First-principles data

| Compound | Symmetry | System | Theory | Result |
|---|---|---|---|---|
| hexagonal close-packed Mg | - | +3% biaxial (10-10) strain at constant perpendicular cell length | DFT-LDA | DOS within ~0.2 eV of E_F 0.438 states/eV per atom |
| rhombohedral Al2GaScO6 | R3 | biaxially strained by +3% in the (0001) plane | r²SCAN | theoretical band gap E_g 4.21 eV |